Simulation summary

KTaO3/CaHfO3 interface on SrTiO3(001) / a dielectric-dependent hybrid + SOC / hole barrier from the first layer into the second: 0.0390 eV / calculated first layer's gap: 3.85 eV / calculated second layer's gap: 6.71 eV
Zn(0001)–Al-terminated Ti3AlC2(0001) (312 MAX type) interface / r2SCAN+rVV10 / work of separation: 1.85 J/m² / spacing: 2.29 Å
C2/c Ba2ZnO3(001)/I41/amd BaCu2O2(101) / r2SCAN+rVV10 / work of separation: 1.72 J/m² / shortest distance across: 1.91 Å / interface dipole: 0.696 eV
CsY4Ni3C9 (No. 31) / r2SCAN / density: 5.04 g/cm³ / energy above competing phases: 87 meV/atom / cohesive energy: 6.16 eV/atom / states at Fermi level: 0.20 per eV per atom
Fm-3m LiCl(100) on I-42d MgGeP2(001) / r2SCAN+rVV10 / work of separation: 0.370 J/m² / shortest distance across: 2.45 Å / interface dipole: -0.908 eV
Ti/ZnTe(001) stack / r2SCAN with HSE06 band edges (remark: this method failed a lab check: a barrier's change between two contacts on one III–V crystal; this method failed a lab check: a barrier's change between two nitrides or other such compounds on Si or Ge) / electron barrier: 1.13 eV / hole barrier: 0.828 eV
P63/mmc PtSb(10-10) on Fm-3m NaH(100), fit 2 / r2SCAN+rVV10 with HSE06 band edges (remark: this method failed a lab check: a barrier's change between two metals on one substrate) / electron barrier: 3.38 eV / hole barrier: 1.51 eV
bilayer SbAsO3 / r2SCAN+rVV10 / work of separation: 0.370 J/m² / shear stiffness: 34.9 GPa/nm / gap between the layers' outermost nuclei: 2.40 Å
I4/mmm In(101) on Fd-3m CoCr2O4(111) / r2SCAN+rVV10 / shortest distance across: 2.15 Å / interface dipole: -0.585 eV
P4/nmm BiOI(001)/P-4m2 AlInAs2(100) [zincblende (110)] stack / r2SCAN+rVV10 with HSE06 band edges / valence offset (film less substrate): -1.92 eV / conduction offset (film less substrate): -1.30 eV
I41/amd Sn(100)/F-43m ZnSe(110) / r2SCAN+rVV10 / shortest distance across: 2.77 Å / interface dipole: -0.697 eV
Fm-3m MgO(100)/R-3m NaRhO2(10-11) / r2SCAN+rVV10 / work of separation: 0.903 J/m² / shortest distance across: 2.00 Å / interface dipole: 0.106 eV
Fm-3m CaF2(111)/Pbam Ca2SnO4(010) stack / r2SCAN+rVV10 with HSE06 band edges / valence offset (film less substrate): -2.72 eV / conduction offset (film less substrate): 2.30 eV
ordered inverse spinel magnesium orthostannate (No. 91) / r2SCAN / density: 4.76 g/cm³ / energy above competing phases: -11 meV/atom / cohesive energy: 5.09 eV/atom [experimental value: Mg2SnO4 (Fd-3m): density 4.74 g/cm³]
Fe5Co4B2 (No. 141) / r2SCAN (remark: the magnetic order is undecided) / largest atomic moment: 3.10 μB / magnetisation: 2.12 T / size of the spin polarisation at Fermi level: 30 % / lead of parallel spins over the best other order: 1 meV per magnetic atom
Im-3m W(111)/I4/mmm MoSi2(110) / r2SCAN+rVV10 / work of separation: 4.60 J/m² / shortest distance across: 2.37 Å / contact potential: 0.0604 eV
Ti4Tc2O (Fd-3m) / r2SCAN / net moment: 0.00 μB per atom
R-3m NaHF2(01-12)/Ia-3 Sc2O3(110) stack / r2SCAN+rVV10 with HSE06 band edges / valence offset (film less substrate): -3.86 eV / conduction offset (film less substrate): -0.130 eV
ZrNCl monolayer supported on MoSi2(110) / r2SCAN+rVV10 with HSE06 band edges (remark: this method failed a lab check: a barrier's change between two contacts, against spectra) / electron barrier: 0.139 eV / hole barrier: 2.74 eV
HfTa/HfO2 / r2SCAN (remark: a learned potential made the glass) / work function of the parted electrode: 3.63 eV / unrelaxed work of separation: 3.65 J/m²
P-4m2 InGaAs2(100) [zincblende (110)] on I-42d CuInSe2(110) / r2SCAN+rVV10 with HSE06 band edges / valence offset (film less substrate): 0.348 eV / conduction offset (film less substrate): 0.165 eV
PdInSn (No. 69) / r2SCAN / shear modulus: 34 GPa / Young's modulus: 91 GPa
β-(Al0.125Ga0.875)2O3/β-(Al0.75Ga0.25)2O3 interface on β-Al1.25Ga0.75O3(−201) / a dielectric-dependent hybrid + SOC / electron barrier from the first layer into the second: 1.10 eV / calculated first layer's gap: 5.50 eV / calculated second layer's gap: 6.98 eV
Im-3m W(100)/R-3m LaCuO2(01-12) / r2SCAN+rVV10 (remark: this method failed a lab check: work of separation) / work of separation: 2.59 J/m²
Fm-3m Au(110)/R3m Ga3PO7(11-20) / r2SCAN+rVV10 / shortest distance across: 2.11 Å
Fm-3m NbN(100)/F-43m ZnSe(110) / r2SCAN+rVV10 (remark: this method failed a lab check: work of separation) / work of separation: 0.819 J/m²
Fm-3m HfC(100) on P42/mnm IrO2(110) / r2SCAN+rVV10 / work of separation: 2.57 J/m² / shortest distance across: 1.48 Å / contact potential: -1.91 eV
V(110)–AlF3(01−12) (rhombohedral trifluoride type) interface / r2SCAN+rVV10 (remark: this method failed a lab check: a work of adhesion's change between two substrates) / work of separation: 1.10 J/m² / work of adhesion (at most twice the metal's surface energy): 1.10 J/m² / contact angle: 128 degrees
Hf5Zr4 (No. 193) / r2SCAN / density: 10.31 g/cm³ / energy above competing phases: 33 meV/atom / cohesive energy: 6.05 eV/atom / states at Fermi level: 0.72 per eV per atom
F-43m AlP(110)/Pnma SrH2(100) stack / r2SCAN+rVV10 with HSE06 band edges / valence offset (film less substrate): 0.897 eV / conduction offset (film less substrate): -1.05 eV
Fd-3m Si(111)/F-43m BAs(110) / r2SCAN+rVV10 / shortest distance across: 2.05 Å
Fm-3m NbN(100)/I41/amd WB(001) / r2SCAN+rVV10 / work of separation: 3.95 J/m² / shortest distance across: 2.44 Å / contact potential: -1.37 eV